Computed values

According to r2SCAN+rVV10, Cu15Mg8Ge8NbTe32 (I-4, #82) has a G of 19 GPa and a Young's modulus of elasticity of 50 GPa.